1. low-density amorphous structure of InGaZnO₄ at 5.53 grams per cubic centimetre, O atom (bonded to 2 In and 2 Ga; 3.20 Å from the defect) at an O vacancy holding one H (charge +1; as H on metal; the missing O was bonded to 2 In and 1 Zn; nearest metals In at 2.1 Å, In at 2.1 Å, Zn at 2.7 Å, Zn at 3.6 Å and Zn at 3.6 Å): r2SCAN meta-GGA (remark: not checked against measurements; a learned potential made the glass; without the cell's charged background, about 0.2 eV higher per unit of positive charge; with the core hole its sign may differ) ΔE_B(O 1s, initial state) with respect to the pristine-film O average 0.63 eV, O 1s binding energy shift in the initial-state approximation, relative to the same atom without the defect 0.03 eV
2. chlorinated monoclinic HfO2(-111), with 2.3 terminal Cl and 6.9 bridging Cl per nm², surface Hf atom (bonded to 6 O and Cl; 2.9 Å below the surface's top heavy atom; one of 3 alike): HSE06 ΔSCF on r2SCAN+rVV10 geometries (remark: its lab check passed, but had no case like this; its calibration, in a metal, may not carry over; less sure for a transition metal in a compound) Hf 4f7/2 ionization potential (IP, relative to vacuum, aligned to one experimental line) 23.35 eV